| formula | space group | case | functional | energy of formation [eV] |
|---|---|---|---|---|
| orthorhombic MgNi$_{2}$Bi$_{4}$ | Cmcm | neutral point defect V$_{\mathrm{Bi}}$, Wyckoff site 8f, x = 0, y = 0.44, z = 0.62, Bi-rich chemical potential | r2SCAN+rVV10 | 1.37 |
| PdSe | P42/m | neutral Pd vacancy, site 2e at 0 0 0.25, Pd-rich | r2SCAN meta-GGA | 1.96 |
| Ruddlesden-Popper Sr$_{2}$FeO$_{4}$ | - | neutral point defect V$_{\mathrm{Sr}}$, strontium-rich environment | r2SCAN+U | 7.90 |
| barium neodymium copper oxide Ba2NdCu3O6 | P4/mmm, No. 123 | V_Cu^0, Wyck. 2h, x/a = 0.5, y/b = 0.5, z/c = 0.14, Cu-rich chemical potentials | r2SCAN meta-GGA | 1.47 |
| HfSiSe | P4/nmm | neutral Hf vacancy, Hf-rich | r2SCAN meta-GGA | 4.29 |
| orthorhombic Sr$_{8}$Cu$_{3}$In$_{4}$N$_{5}$ | Immm | neutral point defect V$_{\mathrm{N}}$, N-rich growth conditions, 8l position at fractional coordinates 0, 0.15, 0.19 | r2SCAN meta-GGA | 2.39 |
| orthorhombic La$_{2}$Cu$_{2}$O$_{5}$ | Pbam | neutral point defect V$_{\mathrm{O}}$, Wyckoff position 4g (0.21, 0.4, 0), O-rich limit | r2SCAN meta-GGA | 2.88 |
| hexagonal Y$_{3}$CuSnS$_{7}$ | P6$_{3}$ | neutral point defect V$_{\mathrm{S}}$, Wyckoff 6c, x = 0.08, y = 0.56, z = 0.74, sulfur-rich | r2SCAN meta-GGA | 1.57 |